First-principles data

With BLYP, we obtain for Mg5Ni [P4/mmm] a density of electronic states g(E) within roughly 0.2 eV on either side of the Fermi level of 0.447 states/eV per atom. Calculations on the orthorhombic SrAu3Sn3(001) surface [Pmmn] (9.5 Å film) with r2SCAN+SOC (remark: doubtful) yield a density of electronic states g(E) within roughly 0.2 eV on either side of the Fermi level of 0.313 states/eV per atom. Calculations on a neutral Sn-on-Zr antisite (15-fold site) in Zr5AlSn2 [C2/c] (32-atom cell, from the pure elements) with r²SCAN yield a ΔE_f of 1.0 eV. With HSE, we obtain for the point defect Ru_{Y} in rock-salt yttrium mononitride (25% Ru) a total spin moment per cell of 1 μB and a max. atomic spin moment m_s of 0.772 μB. With DFT-LDA, we obtain for Ir3Zn [P-6m2] a density of electronic states g(E) within roughly 0.2 eV on either side of the Fermi level of 0.903 states/eV per atom and an average v_F of 4.211 10⁵ m/s. Calculations on the point defect Rh_{Sr} in scheelite-type strontium molybdate (1 in 4) with r²SCAN yield a total spin moment per cell of 1 μB and a max. atomic spin moment m_s of 0.709 μB. Calculations on the rhombohedral NiCuF6(11-20) surface [R-3] (12.2 Å film) with vdW-DF-cx (remark: doubtful) yield a density of electronic states g(E) within roughly 0.2 eV on either side of the Fermi level of 0.453 states/eV per atom, a near-E_F spin polarization of -14.08 % and a max. atomic spin moment m_s of 1.779 μB. Calculations on the point defect Ga_{Al} in rhombohedral CaAl2B2O7 [R32] (1 in 8) with r2SCAN+rVV10 yield a computed widest band gap in the vicinity of the Fermi level of 5.152 eV and a computed E_LUMO − E_HOMO of 5.152 eV.